Calculated properties

Calculations on the reaction Ge-Se + H2O → Ge-OH + H-Se of one molecule with one Ge-Se bond in glassy GeSe₂ (lowest found in a search over such bonds) with r2SCAN on r2SCAN+rVV10 geometries (remark: barely checked against measurements; a learned potential made the glass; probably about 0.2 eV too low, to judge by coupled cluster on molecules) yield a transition state energy ETS (referenced to the free gas and pristine glass) of 0.41 eV.
With HSE06, we obtain for N at an interstitial site paired with a Ti substitutional on Hf in m-HfO₂ (charge +2, spin 1/2, about C1 symmetry, nucleus: N with 2 O at 1.35 to 1.36 Å, 3 Hf at 2.43 to 2.93 Å and 1 Ti at 2.59 Å, part of the defect and with the most spin) an isotropic part of the nitrogen-14 hyperfine tensor of 45.3 MHz, an axial part b of the ¹⁴N hyperfine interaction (A∥ = a_iso + 2b) of 42.8 MHz, a ¹⁴N NQCC of 5.11 MHz, an asymmetry of the EFG tensor of 0.38, a local spin population from Voronoi analysis of 0.680 electrons and a Ns↑ − Ns↓ in the atom's PAW sphere of 0.024 electrons.